First-principles data

Ag2 Sc1 Y3(101) slab (P4/mmm, no. 123), 13.6 Å film
functional: DFT-LDA
work function: 3.59 eV

C1 Hf2 N3 Nb2 (P4/mmm, no. 123), neutral Vac_Hf (next to 2 C and 4 N), 32-atom cell
functional: DFT-LDA
electronic DOS in a window of about ±0.4 eV centered on the Fermi energy: 0.306 states/eV per atom